{"compound": "GaAl₃Pt₂Rh₄Ir₂Mn₄", "space_group": "#42", "method": "WC", "remark": "doubtful: it includes the strain energy of another functional's geometry", "energy of mixing from Mn2IrRh2PtAl2 and Mn2IrRh2PtGa2 in the P-4m2 structure [meV/atom]": -0.643}